First-principles data

* amorphous Al2O3 with 7.2 OH per nm², C atom (bonded to 3 H and C; one of 6 alike) of intact adsorbed Mo(NtBu)2(NMe2)2, coverage 0.45 per nm²: PBEsol ΔSCF on r2SCAN+rVV10 geometries (remark: not checked against measurements; one small patch, and a learned potential made the glass; the surface is metastable, as it has a lower form; at best metastable, as a reacted form is lower; a bond of the surface opens) core-level C 1s binding-energy shift (relative to C bonded to 3 H and C in gaseous Mo(NtBu)2(NMe2)2) 0.29 eV
* gaseous NbF5(NMe3)⁻, doublet, anion of: pentafluoro(trimethylamine)niobium: ωB97X-D3(BJ) shortest central atom–ligand distance d(Nb–F) 1.922 Å, longest centre–ligand distance r_max(Nb–F) 2.002 Å, R_Nb–N 2.421 Å, smallest angle between two Nb–F bonds at the same Nb atom 89 °, θ_max(F–Nb–F) 175 °, minimum F-Nb-N angle 78 °
* fluorinated monoclinic ZrO2(-111), with 18.0 F per nm², reaction ZrBr3* + F* + SiBr4(g) → ZrBr4* + SiFBr3(g) at a top Zr atom (originally bonded to 6 F; already out on the surface, 6.4 Å from its lattice site), in a rebuilt form of the surface, 1.33 nm² cell: r2SCAN+rVV10 (remark: not checked against measurements; a state may be metastable; the surface has many rebuilt forms, and lower ones may exist; the surface is metastable, as it has a lower form) energy change on ligand uptake -0.05 eV
* clean Al(111), surface Al atom (bonded to 7 Al, and to Cl of the adsorbate; 0.3 Å above the adsorbate-free surface's top heavy atom) beside intact adsorbed WCl5, adsorbate coverage of 0.91 per nm²: r2SCAN+rVV10 (remark: may be in another magnetic state) shortest Al-Al bond distance 2.79 Å, upper end of the Al–Al bond-length range 2.99 Å, bond length between surface Al and adsorbate Cl 2.43 Å
* p(2×2)-reconstructed Si(100) (initially bare, buckled dimers) after an uptake of 10.2 Cl atoms nm⁻², one impact of a neutral 25 eV Xe atom, straight down the normal, aimed 1.55 Å off the Cl atom sitting 0.7 Å below the top and 1.81 Å off the Cl atom sitting 1.9 Å below the top, slab at 0 K, at the point of strongest force on the projectile: r2SCAN (remark: not checked against measurements; one trajectory, not a mean) potential energy with respect to the substrate at rest and the projectile at infinite separation 4.46 eV
* zircon-type ZrSiO₄, substitutional ruthenium on the zirconium site: HSE06 most positive stable charge 2 e
* isolated Al adatom at the B-type step (triangular microfacet) on Re(0001): RPBE (remark: the same calculation in r2SCAN+rVV10 missed its lab check on metal adatoms) step-foot adsorption energy, E_ads = E(slab+atom) − E(slab) − E(atom) -3.967 eV
* polar orthorhombic (Pca21) Hf₀.₅Zr₀.₅O₂ with Al on 6.25% of the cation sites and F on 3.12% of the anion sites, stress-free, one Hf₁₅Zr₁₅Al₂O₆₂F₂ SQS, monodomain, 1 = long axis, 3 = polarization direction with fluorite as the nonpolar reference: r2SCAN (remark: not checked against measurements) elastic stiffness C44 84 GPa, elastic stiffness C55 72 GPa, elastic stiffness C66 109 GPa
* anatase (TiO₂), substitutional chromium on the titanium site, q = +2, S = 1, approx. Cs point group: PBEsol on HSE06 geometries (remark: a lower, rearranged state exists; the ground state is unsure; not a gapped ground state in this method) spin population summed over all Cr atoms 0.95 electrons, spin population summed over all O atoms 1.05 electrons, spin population summed over all Ti atoms 0.01 electrons
* zinc-blende GaP [F-43m], O on P's site next to a vacancy of Ga, charge 0, spin 1, about C3v symmetry, nucleus: P with 4 Ga at 2.36 to 2.39 Å, 3.93 Å from the atom with the most spin, mean of 6 alike: DD-PBE0 on HSE06 geometries local spin population from Voronoi analysis 0.040 electrons
* N3≡Ga• + CH₃ near the polar-face Si₃N₄/GaN interface, Ga-face GaN(0001)/Si₃N₄, interface no. 1, 0.6 Å on the GaN side: r2SCAN (remark: one site in one model; the site was built around H, so may be tight; a lower structure may be missing; its depth differs with its charge; not checked against measurements) passivation reaction energy (negative if exothermic) exchanging atoms with graphite and H2 molecules (Fermi level at mid-gap of GaN) 0.38 eV, passivation reaction energy (negative if exothermic) from CH₄, releasing 1/2 H₂, Fermi level at mid-gap of GaN 1.62 eV
* amorphous indium gallium zinc oxide with an atomic ratio of In:Ga:Zn = 4:1:1, In atom (with a share of the trapped electrons; neighbours O at 2.07, 2.10 and 2.19 Å; nearest metal In at 2.66 Å; 1.47 Å from the defect) at an O vacancy (charge 0; the missing O was bonded to 3 In; nearest metals In at 1.5 Å, In at 2.3 Å, In at 2.8 Å, In at 3.8 Å and In at 3.9 Å): LAK ΔSCF on r2SCAN geometries (remark: not checked against measurements; a learned potential made the glass; includes a lasting rearrangement of the glass) In 3d XPS binding energy shift vs. the mean over In atoms in the defect-free film -0.11 eV
* Rh [Fm3̄m, No. 225], [001] step on the (110) surface, vicinal model: unreconstructed (430), single-height steps, terrace width = 9.3 Å: LDA on rescaled PBEsol geometries (remark: rough, as it depends on the slab's thickness; such dipoles came out smaller than the few measured ones) step dipole per period along the edge (positive values lower the work function) 0.024 D
* CoSi2 [Fm-3m], randomly placed Ar atoms on Co sites, 2.9 per 100 lattice sites, or 9% of the Co sites, atoms at rest, averaged over directions: r2SCAN + Kubo-Greenwood on PBEsol geometries (remark: many defects may have changed form on relaxing) residual (zero-temperature) resistivity 91.5 μΩ cm, ρ_res/c (c = defect concentration) 32 μΩ cm per % of sites
* C on Si's site near the interface of SiO2 on 4H-SiC(11-20), 2.1 Å into the amorphous SiO2 from interface 2, at a site bonded to 4 O: HISS (remark: one site in one model; includes a wider rearrangement of the stack; its rebonding leaves an atom further out short of a bond; involves a charge that breaks a bond of the interface's own; not converged with the cell's size; its depth differs with its charge; the same calculation in HSE06 missed its lab check) effective correlation energy U (negative for negative-U behavior), charge state -1 0.62 eV
* an O vacancy near the interface of ZrO2/SiO2 on Si(001), 0.8 Å into the amorphous SiO2 from interface 3, the second interface of SiO2 with ZrO2, at a site bonded to 1 Si + 2 Zr: HSE06 (remark: one site in one model; a metastable level; not converged with the cell's size; this method missed its lab check) unrelaxed charge transition level (+2 → +1, initial-state geometry) with respect to the valence band top of Si 1.62 eV, lattice relaxation energy following the vertical +2 → +1 transition 1.20 eV, 1D configuration coordinate offset ΔQ, charge states +2/+1 4.3 amu^½ Å
* h-BN, substitutional silicon on the boron site neighboring substitutional beryllium on the boron site, at the measured lattice, charge +1, spin 1/2, about C1 symmetry, nucleus: N with 3 B at 1.42 to 1.45 Å, 2.45 Å from the atom with the most spin: HSE06 a_iso(¹⁴N) 1.90 MHz, ¹⁴N anisotropic hyperfine constant b (A∥ = a + 2b) 2.66 MHz, ¹⁴N quadrupole coupling constant e²qQ/h -0.52 MHz, asymmetry parameter η 0.77, local spin population from Voronoi analysis 0.051 electrons, site-projected net spin of s character (PAW sphere) 0.001 electrons
* product complex for the gas-phase ligand-exchange reaction Sn(C₂H₅)Cl₃ + Zn(C₂H₅)₂ → Sn(C₂H₅)₂Cl₂ + Zn(C₂H₅)Cl, in the singlet electronic state: ωB97X-D3(BJ) r_Sn–Cl (bond cleaved in the reaction) 2.99 Å, Mayer bond order of the Sn–Cl bond broken in the reaction 0.22, r_Zn–C (bond cleaved in the reaction) 3.93 Å, Mayer bond order of the Zn–C bond broken in the reaction 0.00, r_Sn–C (bond formed during the reaction) 2.12 Å, Sn-C MBO (bond formed on reaction) 1.04
* a-InGaZnO₄ with 6.9 surface OH sites per nm², band of the bend of OH bonded to Ga and In (the higher in wavenumber of 2 such; one mode per cell) at the reacting site before the step O-ZrCl3* + H2O → O-ZrCl2(OH)* + HCl (earlier: ZrCl4 binds at O-H and loses Cl as HCl), computational cell 1.2 nm² in area: r2SCAN+rVV10 (remark: such values missed their lab check in r2SCAN+rVV10; one small patch, and a learned potential made the glass; other bonds also changed, which the equation doesn't show) band position (harmonic approximation) 1084 cm^-1, harmonic frequency with H replaced by D 797 cm^-1
* CH₃CH₂I* → CH₃CHI* + H* on acac-precovered Ru(0001) (2.5 acac/nm²), 1.59 nm² cell, acac: acetylacetonate: optB88-vdW//rev-vdW-DF2 (remark: the same calculation in rev-vdW-DF2 missed its lab check on clean surfaces' barriers; the barrier may be too high, as the path starts above the reactants' lowest state; the clean surface's cell may differ in width; the clean surface's value is doubtful) change in transition-state energy from the clean surface, with both energies relative to the gas 1.33 eV
* product complex of the gas-phase abstraction NbH3Cp2 + Cl → NbH2Cp2 + HCl, spin doublet: ωB97X-D3(BJ) r_Nb–H (bond cleaved in the reaction) 2.71 Å, Mayer bond order of the Nb–H bond broken in the reaction 0.07, r_Cl–H (bond formed during the reaction) 1.33 Å, Cl-H MBO (bond formed on reaction) 0.84
* a free-standing (011) film of 8 cation layers cut from polar orthorhombic (Pca21) ZrO2, polar axis c, with 3 × (O replaced by NH) on each face per 38 Å² cell: r2SCAN+rVV10 (remark: not checked against measurements; includes the effect of the field from its faces' net charge) abs. excess shear stress (per face, along the 5.27 Å cell axis) 0.42 N/m
* CH₂N(CH)CH₂(ads) → CH₂NCH₂(ads) + CH(ads) on Pt(111): harmonic transition-state theory on rev-vdW-DF2 (remark: this method missed its lab check on barriers) log10 of the forward rate constant in s⁻¹ at 200 °C 6.0, log10 of the forward rate constant in s⁻¹ at 300 °C 7.4, log10 of the forward rate constant in s⁻¹ at 400 °C 8.3, log₁₀(k_−1/s⁻¹), reverse step, per site with θ = 1 for each reacting adsorbate, T = 300 °C -0.1
* amorphous indium gallium zinc oxide with an atomic ratio of In:Ga:Zn = 2:1:1, In atom (bonded to 6 O; 3.66 Å from the defect) at an O vacancy (charge 0; the missing O was bonded to 2 In, 1 Ga and 1 Zn; nearest metals Ga at 2.2 Å, Zn at 2.2 Å, In at 2.3 Å, In at 2.6 Å and In at 3.0 Å): r2SCAN (remark: such values missed their lab check, which had only other elements; a learned potential made the glass; includes a lasting rearrangement of the glass) ¹¹⁵In C_Q 198 MHz, electric field gradient asymmetry parameter 0.06